According to hybrid DFT (HSE06), a C–Cr defect pair (C_Si–Cr_i) in silicon (charge 0, spin 2, about Cs symmetry, nucleus: Si with 3 Si at 2.31 to 2.36 Å and 1 Cr at 2.39 Å, 2.39 Å from the atom with the most spin) has a N↑ − N↓ in the atom's Voronoi cell of -0.112 electrons, a Ns↑ − Ns↓ in the atom's PAW sphere of -0.020 electrons, a PAW-sphere p spin population of the atom of -0.060 electrons and an atomic d spin population ρd (PAW sphere) of 0.008 electrons.